Cu5Au4Al [P4/m, #83], (100)-oriented surface
functional: r2SCAN meta-GGA
surface energy: 1.28 J/m²

Ca3InN3 [P63/m, #176]
functional: a learned potential, on slabs that it relaxed and DFT didn't
mean surface energy of the equilibrium shape, from slabs that a learned potential relaxed and DFT didn't: 0.99 J/m²
share of the equilibrium shape on its main form of face, from slabs that a learned potential relaxed and DFT didn't: 40 %
flatness of the equilibrium shape, from slabs that a learned potential relaxed and DFT didn't: 1.41
elongation of the equilibrium shape, from slabs that a learned potential relaxed and DFT didn't: 1
sphericity of the equilibrium shape, from slabs that a learned potential relaxed and DFT didn't: 0.879

Sr2Ge3 [Cmcm, #63]
functional: r2SCAN meta-GGA
net magnetic moment: 0.00 μB per atom

AgPbBiTe3 [P3m1, #156]
functional: r2SCAN+rVV10
density: 8.14 g/cm³
energy above competing phases: 28 meV/atom
cohesive energy: 2.99 eV/atom

NiBe4Al [F-43m, #216]
functional: r2SCAN meta-GGA
volume: 9.0 Å³ per atom

Zn2Mn3O8 [P4332, #212]
functional: r2SCAN meta-GGA
density: 5.16 g/cm³
cohesive energy: 4.64 eV/atom
observed: Zn2Mn3O8 (ordered spinel): density = 5.06 g/cm³ (X-ray density)

MoAlB MAB phase, (010)-oriented surface
functional: RPBE
adsorption energy of O by RPBE: -1.40 eV

cubic Zn3N2
functional: r2SCAN+rVV10
density: 6.55 g/cm³
energy above competing phases: -50 meV/atom
cohesive energy: 3.00 eV/atom
observed: density = 6.4 g/cm³ (cubic, calculated from crystal structure)

Co8Ni3 [C2/m, #12], double counting: fixed, kelvin: 300
functional: r2SCAN+DMFT at 300 K with a fixed double counting, paramagnetic
paramagnet's gap by DMFT: 0.0 eV
paramagnet's largest lasting local moment along one axis by DMFT: 0.44 μB
largest instantaneous local moment along one axis by DMFT: 1.55 μB

CaPd4Sn2 [P42/mnm, #136], (310)-oriented surface
functional: r2SCAN meta-GGA
work function: 3.74 eV

Ca2BN [C2/m, #12], neutral N-site vacancy, N-rich
functional: r2SCAN meta-GGA
formation energy: 3.53 eV

Li2Cu3Si [R-3m]
functional: r2SCAN meta-GGA
bulk modulus: 91 GPa

Cu2ZnGeTe4 [I-4], neutral Te vacancy
functional: HSE06 hybrid DFT
change of the net moment by a vacancy: 0.00 μB

ZrGe [Pnma]
functional: r2SCAN meta-GGA
elongation of the equilibrium shape: 1.13
flatness of the equilibrium shape: 1.01
share of the equilibrium shape on its main form of face: 45 %
mean surface energy of the equilibrium shape: 1.365 J/m²
formation energy of a 5 nm particle: -0.660 eV per atom
sphericity of the equilibrium shape: 0.90

Ca16GaGe15O48 [P-1, #2]
functional: r2SCANh
net magnetic moment: 0.00 μB per atom

Ca2TaMoO6 [P21/c, #14], (100)-oriented surface
functional: r2SCAN+U
surface energy: 1.56 J/m²

Ba2NF [R-3m]
functional: G0W0 with the Bethe-Salpeter equation (from r2SCAN)
calculated optical gap by G0W0 and the Bethe-Salpeter equation: 1.81 eV
energy of the lowest direct exciton by G0W0 and the Bethe-Salpeter equation: 1.81 eV
calculated binding energy of the exciton that the optical gap counts: 0.34 eV

ZnTiF6 [R-3, #148]
functional: r2SCAN0
volume: 13.1 Å³ per atom

BaAu2As4 [Fddd, #70]
functional: r2SCAN+rVV10
bulk modulus: 45 GPa

LiCuIn2Te4 [I-4, #82], (101)-oriented surface
functional: r2SCAN+rVV10
surface energy: 0.48 J/m²

Hf7WO16 [P1, #1]
functional: r2SCAN meta-GGA
bulk modulus: 235 GPa

La6Co2Ag [Immm, #71]
functional: r2SCAN meta-GGA
formation energy: -0.08 eV per atom

MgSnBi2 [I-42d, #122]
functional: r2SCAN+rVV10
volume: 37.1 Å³ per atom

Zr2AlN [P63/mmc], interstitial Be
functional: r2SCAN meta-GGA
binding energy of one added Be atom: 0.33 eV
volume that one added Be atom takes up: 1.7 Å³
change of the cell's net moment with one Be atom added: 0.00 μB

ZnRe2O8 [P-3m1], scheme: MBD-FI, parts: layers
functional: HSE06+TS (on r2SCAN+rVV10's structures)
exfoliation energy in HSE06+TS: 28.0 meV/Å²

Mg2GeO4 [Fd-3m, #227]
functional: G0W0 from r2SCAN
calculated band gap by G0W0: 6.56 eV
observed: Mg2GeO4 (spinel, Fd-3m): optical gap = 5.1 eV (film, spectroscopic ellipsometry)

Ag16Hg7TiSn8Se32 [Cm]
functional: r2SCAN+rVV10
density: 6.32 g/cm³
energy above competing phases: 40 meV/atom
cohesive energy: 3.02 eV/atom

La2AuSi3 [Fmmm, #69], (100)-oriented surface
functional: r2SCAN meta-GGA
surface energy: 1.23 J/m²

InSbS4 [P2/m]
functional: derived from HSE06, and from the study of doping limits (r2SCAN+rVV10, against HSE06's band edges)
span between the two doping limits: 0.78 eV

Ba3HgIn [Pmc21, #26]
functional: r2SCAN+rVV10
shear modulus: 6 GPa
Young's modulus: 17 GPa

Ti6C3O2 [C2/m], (10-1) surface
functional: r2SCAN meta-GGA
surface energy: 1.80 J/m²

Zr6ON5 [C2/m], (10-1) surface
functional: r2SCAN meta-GGA
surface energy: 1.53 J/m²